First-principles data

Within transition-state theory with Eckart tunneling on ωB97M-V//ωB97X-D3(BJ), the gas-phase protolysis SiH(N(CH3)2)3 + N2H4 → Si(N(CH3)2)3(NHNH2) + H2 (remark: this method missed its lab check on rates) is found to have a log10 of the rate constant in cm³ molecule⁻¹ s⁻¹ (100 °C, high-pressure limit) of -35.8, a log10 of the rate constant in cm³ molecule⁻¹ s⁻¹ (200 °C, high-pressure limit) of -31.5, a log10 of the rate constant in cm³ molecule⁻¹ s⁻¹ (300 °C, high-pressure limit) of -28.7 and a log10 of the rate constant in cm³ molecule⁻¹ s⁻¹ (400 °C, high-pressure limit) of -26.6.
gas-phase abstraction from TaF₅ by GeH₃ to form TaF₄ and GeH₃F was studied in transition-state theory with Eckart tunneling on ωB97M-V//ωB97X-D3(BJ) (remark: not checked against measurements; strong spin-orbit coupling is left out), where its log10 of the rate constant in cm³ molecule⁻¹ s⁻¹ (100 °C, high-pressure limit) equals -19.1, its log10 of the rate constant in cm³ molecule⁻¹ s⁻¹ (200 °C, high-pressure limit) equals -17.8, its log10 of the rate constant in cm³ molecule⁻¹ s⁻¹ (300 °C, high-pressure limit) equals -17.0 and its log10 of the rate constant in cm³ molecule⁻¹ s⁻¹ (400 °C, high-pressure limit) equals -16.4.